{"compound": "intermediate minimum on the potential energy surface for the gas-phase ligand exchange MoH(O)₂Br + AlH₃ → MoH₂(O)₂ + AlH₂Br", "system": "singlet, whose only reacting bonds are the old Mo-Br and the new Mo-H", "method": "ωB97X-D3(BJ)", "molybdenum–bromine distance for the bond that the reaction cleaves [Å]": 2.44, "MBO of the Mo–Br bond that breaks in the reaction": 1.00, "aluminum–hydrogen distance for the bond that the reaction cleaves [Å]": 4.55, "MBO of the Al–H bond that breaks in the reaction": 0.00, "r_Mo–H (bond formed during the reaction) [Å]": 1.66, "Mayer bond order of the new Mo–H bond made by the reaction": 0.90}
{"compound": "gas-phase abstraction from MoO₂Br₂ by GeH₃ to form MoO₂Br and GeH₃Br", "method": "ωB97X-D3(BJ)", "length of the reacting Mo–Br bond in the first reactant [Å]": 2.38, "Mo–Br Mayer bond order in the first reactant (reacting bond)": 1.03, "q_Hirshfeld(Mo) in the first reactant [e]": 0.83}
{"compound": "intermediate minimum on the potential energy surface for the gas-phase ligand exchange MoBr₄ + BCl₃ → MoBr₃Cl + BBrCl₂", "system": "triplet, with both the old and the new bonds", "method": "ωB97X-D3(BJ)", "molybdenum–bromine distance for the bond that the reaction cleaves [Å]": 2.45, "MBO of the Mo–Br bond that breaks in the reaction": 0.87, "boron–chlorine distance for the bond that the reaction cleaves [Å]": 1.86, "MBO of the B–Cl bond that breaks in the reaction": 0.93, "r_Mo–Cl (bond formed during the reaction) [Å]": 2.58, "Mayer bond order of the new Mo–Cl bond made by the reaction": 0.47}